{"compound": "the reaction HI* → H* + I* on Rh(111) precovered with 1.9 (Cp) per nm²", "system": "1.57 nm² cell", "method": "r2SCAN+rVV10//rev-vdW-DF2", "remark": "not checked against measurements; the slab's lower magnetic state isn't used", "reaction energy (each species adsorbed separately) [eV]": -2.32}
{"compound": "reaction CH3OH* → CH3* + OH* on Ru(10-15) precovered with 1.2 dmpd per nm²", "system": "1.69 nm² cell, dmpd: 2,4-dimethylpentadienyl", "method": "r2SCAN+rVV10//rev-vdW-DF2", "remark": "not checked against measurements", "reaction energy (each species adsorbed separately) [eV]": -1.25}
{"compound": "MgF2(110) surface", "system": "ligand transfer F* + Ga(CH3)3 → CH3* + GaF(CH3)2, which hands CH3 to a top Mg atom (originally bonded to 5 F), 1.58 nm² surface cell", "method": "ωB97M-V//r2SCAN+rVV10", "remark": "not checked against measurements; the ligand ends on another atom", "reaction energy (from the separated reactants to the separated products) [eV]": 1.65}
{"compound": "reaction N2H4* → 2 NH2* on Ir(111) precovered with 2.5 Me-amd per nm²", "system": "1.61 nm² cell, Me-amd: N,N'-dimethylacetamidinate", "method": "r2SCAN+rVV10//rev-vdW-DF2", "remark": "not checked against measurements", "reaction energy (each species adsorbed separately) [eV]": -1.05}
{"compound": "the reaction Al(CH3CH(CH2)CH3)2(dmap)* → Al(CH3CH(CH2)CH3)(dmap)* + CH3CH(CH2)CH3* on Al/Cu-terminated θ-CuAl2(101)", "system": "dmap: 1-dimethylamino-2-propoxide", "method": "r2SCAN+rVV10//rev-vdW-DF2", "remark": "this method puts whole depositions too far uphill", "reaction energy (each species adsorbed separately) [eV]": -0.67}
{"compound": "otherwise H-covered Si(110)", "system": "reaction I* + H* → HI(g) (recombinative desorption) at two top atoms that face each other across a trough (Si-I and Ge-H), 1.25 nm² cell", "method": "RPBE//r2SCAN+rVV10", "remark": "not checked against measurements", "reaction energy (to the separated products) [eV]": 2.24}
{"compound": "reaction AlH2I* → AlH2* + I* on Al-terminated D023-ZrAl3(110)", "method": "r2SCAN+rVV10//rev-vdW-DF2", "remark": "this method puts whole depositions too far uphill", "reaction energy (each species adsorbed separately) [eV]": 0.08}
{"compound": "clean (001) facet of monoclinic WO3", "system": "reaction N2H4 → NHNH2* + H* (dissociative adsorption), 1.08 nm² surface cell", "method": "HSE06-D3(BJ)//r2SCAN+rVV10", "remark": "not checked against measurements; a structure isn't fully relaxed; charge probably enters the slab's conduction band, so it's sensitive to the k-mesh and method; its electronic state is in doubt", "reaction energy (from the separated reactants to the product, at the best site found) [eV]": -0.70}
{"compound": "Si(111) terminated with one H per outermost Si atom", "system": "etch step (*Si)SiF3 + F(g) → *Si• + SiF4(g) (F• breaking the last Si-Si back bond), 1.15 nm² surface cell", "method": "r2SCAN+rVV10", "remark": "not checked against measurements; its electronic state is in doubt", "reaction energy (from the separated reactants to the adsorbed products, before desorption) [eV]": -3.99, "desorption energy of the gaseous product [eV]": 0.22}
{"compound": "HCN* dissociation to CN* and H* on the Al/Ir-terminated IrAl(110) surface at a preadsorbed Al coverage of 15.6 nm⁻²", "system": "surface cell area 1.02 nm²", "method": "r2SCAN+rVV10//rev-vdW-DF2", "remark": "not checked against measurements; the surface itself rearranges", "reaction energy (each species adsorbed separately) [eV]": 1.15}
{"compound": "hydroxylated m-ZrO2(-111) slab carrying 4.5 bridging OH groups per square nanometre", "system": "reaction O-H* + HfCp(NMe2)3 → O-Hf(C5H5)(NMe2)2* + HNMe2 (first ligand exchange), 1.33 nm² supercell", "method": "rev-vdW-DF2//r2SCAN+rVV10", "remark": "not checked against measurements", "reaction energy (from the separated reactants to the separated products) [eV]": -1.82, "reaction energy (from the separated reactants to the separated products, at the best site found) [eV]": -1.87, "reaction energy (from the separated reactants to the adsorbed products, before desorption) [eV]": -2.06, "desorption energy of the gaseous product [eV]": 0.24}
{"compound": "TaBr* → Ta* + Br* step on Al-terminated Al3Ta(110) carrying a preadsorbed aluminum density of 6.5 per nm²", "system": "surface cell area 1.4 nm²", "method": "r2SCAN+rVV10//rev-vdW-DF2", "remark": "this method puts whole depositions too far uphill; an adsorbed state may be short-lived", "reaction energy (each species adsorbed separately) [eV]": 0.92}
{"compound": "bond scission in Ta(CH3)(NH)Cl* to give Ta(CH3)Cl* and NH* on the N-terminated ε-TaN(10-11) slab", "method": "optB88-vdW//rev-vdW-DF2", "remark": "this method puts whole depositions too far uphill", "reaction energy (each species adsorbed separately) [eV]": 0.48}
{"compound": "conversion of adsorbed Al(CH3)3F and adsorbed RuF4 into adsorbed Al(CH3)2F and adsorbed Ru(CH3)F4 on Al/Ru-terminated RuAl(110)", "method": "r2SCAN+rVV10//rev-vdW-DF2", "remark": "this method puts whole depositions too far uphill; a bond is so stretched that an adsorbate may be little more than its pieces; the energy of spin polarization is rev-vdW-DF2's; the slab's lower magnetic state isn't used", "reaction energy (each species adsorbed separately) [eV]": -0.68}
{"compound": "bare Ge(001)-2×1 surface", "system": "reaction P (second layer) + Ge (top layer) → P (top layer) + Ge (second layer) (direct exchange between the top two layers; the two bonded atoms swap places directly, with no adatom or vacancy to help), 2.56 nm² surface cell", "method": "r2SCAN+rVV10", "remark": "not checked against measurements; the reference surface relaxed to a lower form", "reaction energy [eV]": -0.19, "reaction energy (to the product, at the best site found) [eV]": -0.24}
{"compound": "the reaction SiH3CH3* → CH3* + SiH3* on Co/Si-terminated CoSi(100) precovered with 3.4 CO per nm²", "system": "1.17 nm² cell", "method": "r2SCAN+rVV10//rev-vdW-DF2", "remark": "not checked against measurements; the slab's lower magnetic state isn't used", "reaction energy (each species adsorbed separately) [eV]": -0.23}